Q: What does r2SCAN meta-GGA give for the (010) surface of CdHgZnSe3 (Cm) (10.5 Å film)?
A: The E$_{surf}$ is 0.3 J m⁻².

Q: What does r2SCAN meta-GGA give for the (10-10) surface of YPtSn (P-62m) (12.9 Å film)?
A: The E$_{surf}$ is 1.4 J m⁻².

Q: What does vdW-DF2 give for neutral V$_{\mathrm{Hf}}$ in Hf$_2$PdAl$_3$ (P6$_3$/mmc) (36-atom supercell, elemental reference states) (remark: doubtful: it includes the strain energy of another functional's geometry)?
A: The formation energy E$_f$ is 1.6 eV.

Task: estimate the HSE06 hybrid DFT result for the Ta$_2$NbP(010) surface (Cmcm) (film 14.4 angstroms in thickness) (remark: doubtful: it includes the strain energy of another functional's geometry).
Answer: E$_{surf}$ 2.8 J m⁻²

Q: What does r²SCAN+SOC give for Ga substituting for Si in YMo2Si2C (P4/mmm) (1 in 16)?
A: The density of states within about 0.4 eV of the Fermi energy is 0.481 states/eV per atom.

Task: estimate the HSE06 hybrid DFT result for Pb$_4$MgTe$_2$SSe$_2$ (I4mm).
Answer: calculated band gap E$_g$ 0.9 eV

Task: estimate the MACE-MPA-0 (machine-learned potential) result for Mn$_3$IrRhSe$_8$ (Cm) (remark: not the ground state).
Answer: G$_H$ 14.67 GPa, Young's modulus (Voigt–Reuss–Hill average) 39.26 GPa, highest Gamma-point phonon wavenumber of the calculated cell 233.9 1/cm, alloy formation enthalpy from the C2/m parent compounds Mn$_3$Rh$_2$Se$_8$ and Mn$_3$Ir$_2$Se$_8$ -0.359 meV atom⁻¹, Voigt-Reuss-Hill Poisson ratio ν$_{VRH}$ 0.338 and longitudinal wave velocity of the polycrystalline aggregate 3.103 km/s

Q: What does r2SCAN meta-GGA give for Ca2Pt2Sn (C2/m)?
A: The density of states within about 0.4 eV of the Fermi energy is 0.435 states/eV per atom.

Task: estimate the PET-OMat-S (machine-learned potential) result for Rb2PbGe2Se4 (C2/m).
Answer: Θ$_D$ (elastic) 147.6 K

Task: estimate the GGA-PBEsol result for AgAuCu$_4$I$_4$Br$_4$ (Imm2).
Answer: formation energy -0.3 eV per atom

Q: What does GGA-PBEsol give for Se$_{\mathrm{Sb}}$ (6-fold site) in InSb-IV (Cmcm) (1 out of 12) (remark: doubtful)?
A: The density of states within about 0.4 eV of the Fermi energy is 0.367 states/eV per atom.

Q: What does r2SCAN meta-GGA give for neutral V$_{\mathrm{N}}$ (next to 3 In, 2 Sc and 1 Y) in YSc$_2$In$_3$N$_6$ (Cm) (simulation box of 24 atoms)?
A: The mean radial shift ⟨Δr⟩ of the defect's first neighbours (negative if inward) is 0.024 Å and the largest displacement of a host atom is 0.122 Å.

Q: What does r2SCAN meta-GGA give for Ge$_{\mathrm{As}}$ (next to 4 Ga) in Ga$_4$BAs$_5$ (I$\bar{4}$) (1 out of 15)?
A: The lattice parameter a is 8.681 Å, the c-axis length is 5.482 Å, the average bond length at the dopant site (4 nearest neighbors) is 2.395 Å and the per-atom volume change ΔV/V$_0$ is 0.108 %.

Q: What does HSE06 hybrid DFT give for CdHfO$_3$ (R$\bar{3}$)?
A: The median optical transition energy is 10.44 eV.

Q: What does MS-PBEl give for neutral V$_{\mathrm{Fr}}$ in Fr$_2$PtTe$_2$ (Immm) (35-atom supercell, elemental reference states) (remark: doubtful: it includes the strain energy of another functional's geometry)?
A: The formation energy E$_f$ is 1.5 eV.

Task: estimate the r2SCAN meta-GGA result for neutral V$_{\mathrm{F}}$ (4-fold site) in FeAg$_3$F$_7$ (Cmmm) (simulation box of 33 atoms) (remark: not the ground state).
Answer: mean radial shift ⟨Δr⟩ of the defect's first neighbours (negative if inward) 0.018 Å and largest displacement of a host atom 0.483 Å